DFT results

Within r2SCAN + SOC, half-Heusler HfIrBi (remark: The undoped crystal's own electrons and holes change the coefficient by 10 μV/K or more up to 10¹⁹ per cm³ at 300 K, up to 10²⁰ at 600 K and up to 10²⁰ at 900 K, and the second set's often at heavier doping and lower temperature too. Those values, of which some even have their sign reversed, hang on the gap, and on giving electrons and holes the same relaxation time. HSE06 gives these bands no gap) is found to have a undoped conductivity over relaxation time (300 K) of 0.78 ×10¹⁸ per Ω m s, a undoped conductivity over relaxation time (600 K) of 2.1 ×10¹⁸ per Ω m s and a undoped conductivity over relaxation time (900 K) of 3.8 ×10¹⁸ per Ω m s.

Within r2SCAN meta-GGA, CdGaAsS (R3m) (at 600 K) is found to have a frequency below which heat is carried in 100 nm grains (50%) of 60 cm-1 and a frequency below which heat is carried in 100 nm grains (90%) of 126 cm-1.

Within r2SCAN + SOC, positive charge carriers (holes) in rhombohedral germanium telluride (remark: The undoped crystal's own electrons and holes change the coefficient by 10 μV/K or more up to 10¹⁸ per cm³ at 600 K and up to 10¹⁹ at 900 K, and the second set's often at heavier doping and lower temperature too. Those values hang on the gap, and on giving electrons and holes the same relaxation time. r2SCAN usually makes a gap too narrow. HSE06 gives these bands a gap of 0.61 eV) is found to have a Seebeck coefficient at 900 K (doping 1e+18 per cm³) of 20 μV/K, a Seebeck coefficient at 900 K (doping 1e+19 per cm³) of 232 μV/K, a Seebeck coefficient at 900 K (doping 1e+20 per cm³) of 250 μV/K and a Seebeck coefficient at 900 K (doping 1e+21 per cm³) of 102 μV/K.

Ga2V4O9 (C2/c) was studied in r2SCAN+U, where its net moment equals 0.0 μB/atom.